DFT results

crystal; space group; system; method; result
Ca₂Zn₅Al₂; P4/mmm, No. 123; -; r²SCAN; "theoretical density 4.333 g cm⁻³; mean distance to the closest neighbouring atom 2.720 Å; unit-cell parameter a 4.402 Å; unit-cell edge length c 9.116 Å; mean distance between the Zn site and its first-shell neighbors 2.861 Å"
SnWS₂Se₂; P-3m1, No. 164; -; rev-vdW-DF2; "theoretical density 6.681 g cm⁻³; mean distance to the closest neighbouring atom 2.571 Å; unit-cell parameter a 3.536 Å; unit-cell edge length c 12.04 Å; mean distance d_avg of the 6 nearest atoms from the W site 2.584 Å"
P₂O₂Te; I4/mmm, No. 139; -; PBEsol; "theoretical density 5.356 g cm⁻³; mean distance to the closest neighbouring atom 2.230 Å; unit-cell parameter a 3.483 Å; unit-cell edge length c 11.33 Å; mean distance d_avg of the 4 nearest atoms from the P site 2.025 Å"
Nb₂GaSn₃; Fdd2, No. 43; -; r²SCAN; "theoretical density 7.768 g cm⁻³; mean distance to the closest neighbouring atom 2.837 Å; unit-cell parameter a 5.667 Å; length of lattice vector b 18.81 Å; unit-cell edge length c 9.814 Å; mean distance d_avg of the 15 nearest atoms from the Ga site 3.344 Å"
Sr₄Mg₄SnPb₃; Pm, No. 6; -; r²SCAN; "theoretical density 5.434 g cm⁻³; mean distance to the closest neighbouring atom 3.133 Å; unit-cell parameter a 8.254 Å; length of lattice vector b 4.904 Å; unit-cell edge length c 8.968 Å; β angle of the conventional unit cell 90.13 °"
FePd₇; Fm-3m, No. 225; +1.5% biaxial strain in the (110) plane; PBEsol; "theoretical density 11.44 g cm⁻³; mean distance to the closest neighbouring atom 2.689 Å; shortest bond length from Fe to its first coordination sphere 2.689 Å; longest Fe–neighbour distance in the first coordination sphere 2.765 Å; strain perpendicular to the (110) plane -1.280 %"
Tl3Ga5C6; Pm; -; r²SCAN; "theoretical density 7.843 g cm⁻³; mean distance to the closest neighbouring atom 2.062 Å; unit-cell parameter a 6.431 Å; length of lattice vector b 3.449 Å; unit-cell edge length c 10.21 Å; β angle of the conventional unit cell 104.8 °"
Y₂Mn₃CoSi₄; P-4m2, No. 115; -; PBEsol; "theoretical density 5.723 g cm⁻³; mean distance to the closest neighbouring atom 2.445 Å; unit-cell parameter a 3.863 Å; unit-cell edge length c 9.994 Å; mean distance d_avg of the 4 nearest atoms from the Co site 2.276 Å"
AlB₅N₃P₃; Amm2, No. 38; -; r2SCAN+rVV10; "theoretical density 2.401 g cm⁻³; mean distance to the closest neighbouring atom 1.616 Å; unit-cell parameter a 6.647 Å; length of lattice vector b 2.794 Å; unit-cell edge length c 16.08 Å; mean distance between the P site and its first-shell neighbors 1.812 Å"
VCu₅; Cmmm, No. 65; -; PBEsol; "theoretical density 8.518 g cm⁻³; mean distance to the closest neighbouring atom 2.529 Å; unit-cell parameter a 3.708 Å; length of lattice vector b 10.74 Å; unit-cell edge length c 3.607 Å; mean distance d_avg of the 12 nearest atoms from the Cu site 2.567 Å"
Sc3Pd2GaSn3; P-6; -; r²SCAN; "theoretical density 7.109 g cm⁻³; mean distance to the closest neighbouring atom 2.748 Å; unit-cell parameter a 7.145 Å; unit-cell edge length c 4.087 Å; mean distance d_avg of the 12 nearest atoms from the Sn site 3.059 Å"
Ba3GeO; Pm-3m; -; r²SCAN; "theoretical density 5.373 g cm⁻³; mean distance to the closest neighbouring atom 2.907 Å; unit-cell parameter a 5.368 Å; mean distance d_avg of the 12 nearest atoms from the Ge site 3.796 Å"
La2PdAgO6; R-3; -; r²SCAN; "theoretical density 7.344 g cm⁻³; mean distance to the closest neighbouring atom 2.107 Å; unit-cell parameter a 5.870 Å; unit-cell edge length c 13.37 Å; mean distance d_avg of the 6 nearest atoms from the Ag site 2.194 Å"
MnGeF4; R-3m; -; r2SCAN+rVV10; "theoretical density 4.553 g cm⁻³; mean distance to the closest neighbouring atom 2.236 Å; unit-cell parameter a 3.769 Å; unit-cell edge length c 18.11 Å; mean distance d_avg of the 3 nearest atoms from the F site 2.281 Å"
NbIr₂Rh; Cmcm, No. 63; -; PBEsol; "theoretical density 16.63 g cm⁻³; mean distance to the closest neighbouring atom 2.713 Å; unit-cell parameter a 5.507 Å; length of lattice vector b 9.519 Å; unit-cell edge length c 4.421 Å; mean distance d_avg of the 12 nearest atoms from the Rh site 2.734 Å"
Ta₂WGe₂; P4/mbm, No. 127; -; r²SCAN; "theoretical density 14.30 g cm⁻³; mean distance to the closest neighbouring atom 2.595 Å; unit-cell parameter a 6.685 Å; unit-cell edge length c 3.591 Å; mean distance d_avg of the 6 nearest atoms from the Ta site 2.668 Å"
CoPd₂Ni₆; C2/m, No. 12; -; PBEsol; "theoretical density 10.07 g cm⁻³; mean distance to the closest neighbouring atom 2.460 Å; unit-cell parameter a 10.72 Å; length of lattice vector b 3.556 Å; unit-cell edge length c 5.687 Å; β angle of the conventional unit cell 108.4 °"
Ir2Co2RhAl5; C2/m; -; PBEsol; "theoretical density 9.713 g cm⁻³; mean distance to the closest neighbouring atom 2.503 Å; unit-cell parameter a 12.45 Å; length of lattice vector b 4.148 Å; unit-cell edge length c 5.097 Å; β angle of the conventional unit cell 106.0 °"
In₆AlN₃As₄; R3m, No. 160; -; r²SCAN; "theoretical density 7.139 g cm⁻³; mean distance to the closest neighbouring atom 2.547 Å; unit-cell parameter a 3.575 Å; unit-cell edge length c 66.67 Å; mean distance d_avg of the 6 nearest atoms from the N site 2.405 Å"
Ca₂Ir₄ZnSi₃; P-4m2, No. 115; -; r²SCAN; "theoretical density 9.827 g cm⁻³; mean distance to the closest neighbouring atom 2.547 Å; unit-cell parameter a 4.124 Å; unit-cell edge length c 9.920 Å; mean distance between the Si site and its first-shell neighbors 2.418 Å"
Na₃LaCl₆; R3, No. 146; -; HSE06; "theoretical density 2.488 g cm⁻³; mean distance to the closest neighbouring atom 2.789 Å; unit-cell parameter a 7.123 Å; unit-cell edge length c 19.17 Å; mean distance d_avg of the 6 nearest atoms from the La site 2.797 Å"
Ba₂Bi₂O₅; Ima2, No. 46; -; r²SCAN; "theoretical density 7.232 g cm⁻³; mean distance to the closest neighbouring atom 2.228 Å; unit-cell parameter a 16.06 Å; length of lattice vector b 6.573 Å; unit-cell edge length c 6.721 Å; mean distance between the Bi site and its first-shell neighbors 2.370 Å"
Na₂Pt₄SeS₅; Cm, No. 8; -; HSE06; "theoretical density 6.967 g cm⁻³; mean distance to the closest neighbouring atom 2.458 Å; unit-cell parameter a 12.30 Å; length of lattice vector b 7.048 Å; unit-cell edge length c 7.198 Å; β angle of the conventional unit cell 125.5 °"
SbTeBr; P3m1; -; HSE06+D3; "theoretical density 5.464 g cm⁻³; mean distance to the closest neighbouring atom 2.971 Å; unit-cell parameter a 4.174 Å; unit-cell edge length c 6.631 Å; mean distance d_avg of the 3 nearest atoms from the Te site 2.945 Å"
Mn₃CoNi₄; P4/mmm, No. 123; -; PBEsol; "theoretical density 9.074 g cm⁻³; mean distance to the closest neighbouring atom 2.424 Å; unit-cell parameter a 2.424 Å; unit-cell edge length c 14.28 Å; mean distance d_avg of the 12 nearest atoms from the Mn site 2.459 Å"
Ag₃Cu₅; Cm, No. 8; -; r²SCAN; "theoretical density 9.638 g cm⁻³; mean distance to the closest neighbouring atom 2.561 Å; unit-cell parameter a 17.33 Å; length of lattice vector b 2.732 Å; unit-cell edge length c 4.677 Å; β angle of the conventional unit cell 93.53 °"
SrZn₅Bi₄; P-3m1, No. 164; -; r²SCAN; "theoretical density 7.762 g cm⁻³; mean distance to the closest neighbouring atom 2.877 Å; unit-cell parameter a 4.480 Å; unit-cell edge length c 15.39 Å; mean distance between the Zn site and its first-shell neighbors 2.927 Å"
MnRu₃Ge₄; R3, No. 146; -; PBEsol; "theoretical density 9.724 g cm⁻³; mean distance to the closest neighbouring atom 2.442 Å; unit-cell parameter a 6.775 Å; unit-cell edge length c 8.360 Å; mean distance d_avg of the 13 nearest atoms from the Mn site 2.737 Å"
Fe₄PtAl₅; P4/mmm, No. 123; -; PBEsol; "theoretical density 7.657 g cm⁻³; mean distance to the closest neighbouring atom 2.471 Å; unit-cell parameter a 2.888 Å; unit-cell edge length c 14.39 Å; mean distance d_avg of the 8 nearest atoms from the Pt site 2.643 Å"
Pt₂Al; I4/mmm, No. 139; -; PBEsol; "theoretical density 16.04 g cm⁻³; mean distance to the closest neighbouring atom 2.584 Å; unit-cell parameter a 2.835 Å; unit-cell edge length c 10.75 Å; mean distance d_avg of the 12 nearest atoms from the Pt site 2.777 Å"
Hf₃CrSe₈; P-3m1, No. 164; -; r2SCAN+rVV10; "theoretical density 7.043 g cm⁻³; mean distance to the closest neighbouring atom 2.602 Å; unit-cell parameter a 7.374 Å; unit-cell edge length c 6.104 Å; mean distance d_avg of the 6 nearest atoms from the Hf site 2.652 Å"
Be2SnPbAs4; I-4; -; r²SCAN; "theoretical density 5.855 g cm⁻³; mean distance to the closest neighbouring atom 2.373 Å; unit-cell parameter a 5.657 Å; unit-cell edge length c 11.41 Å; mean distance d_avg of the 2 nearest atoms from the As site 2.280 Å"